- gas-phase ligand exchange Si(CH3)3(N(CH3)2) + AlH3 → SiH(CH3)3 + AlH2(N(CH3)2): transition-state theory with Eckart tunneling on PBE0-D3(BJ)//ωB97X-D3(BJ) (remark: not checked against measurements; overstated, as the saddle lies below the reactants) log10 of the high-pressure-limit rate constant (cm³ molecule⁻¹ s⁻¹) at 100 °C -12.5, log10 of the high-pressure-limit rate constant (cm³ molecule⁻¹ s⁻¹) at 200 °C -13.0, log10 of the high-pressure-limit rate constant (cm³ molecule⁻¹ s⁻¹) at 300 °C -13.3, log10 of the high-pressure-limit rate constant (cm³ molecule⁻¹ s⁻¹) at 400 °C -13.4
- gas-phase ligand exchange between WF6 and Al(CH3)2Cl to form WClF5 and Al(CH3)2F: transition-state theory with Eckart tunneling on r²SCAN-D4//ωB97X-D3(BJ) (ωB97X-V for some structures) (remark: not checked against measurements) log10 of the high-pressure-limit rate constant (cm³ molecule⁻¹ s⁻¹) at 100 °C -18.3, log10 of the high-pressure-limit rate constant (cm³ molecule⁻¹ s⁻¹) at 200 °C -17.5, log10 of the high-pressure-limit rate constant (cm³ molecule⁻¹ s⁻¹) at 300 °C -16.9, log10 of the high-pressure-limit rate constant (cm³ molecule⁻¹ s⁻¹) at 400 °C -16.6
- the gas-phase reaction Ru(C2H5)Cp(CO)2 + SiF(OSiH3)3 → RuCpF(CO)2 + Si(OSiH3)3(CH2CH3), second reactant: a molecular model of a fluoride; surface modeled: silica: transition-state theory with Eckart tunneling on PBE0-D3(BJ)//ωB97X-D3(BJ) (remark: not checked against measurements; part of the path wasn't followed, so the barrier may be higher) log10 of the high-pressure-limit rate constant (cm³ molecule⁻¹ s⁻¹) at 100 °C -45.3, log10 of the high-pressure-limit rate constant (cm³ molecule⁻¹ s⁻¹) at 200 °C -39.3, log10 of the high-pressure-limit rate constant (cm³ molecule⁻¹ s⁻¹) at 300 °C -35.3, log10 of the high-pressure-limit rate constant (cm³ molecule⁻¹ s⁻¹) at 400 °C -32.5
- the gas-phase abstraction MoCl4 + SiH3 → MoCl3 + SiH3Cl: transition-state theory with Eckart tunneling on ωB97M-V//ωB97X-D3(BJ) (remark: not checked against measurements; in ωB97M-V at 300 °C it's limited by collisions, so only an upper bound; overstated, as the saddle lies below the reactants) log10 of the high-pressure-limit rate constant (cm³ molecule⁻¹ s⁻¹) at 100 °C -9.4, log10 of the high-pressure-limit rate constant (cm³ molecule⁻¹ s⁻¹) at 200 °C -9.4, log10 of the high-pressure-limit rate constant (cm³ molecule⁻¹ s⁻¹) at 300 °C -9.6, log10 of the high-pressure-limit rate constant (cm³ molecule⁻¹ s⁻¹) at 400 °C -10.0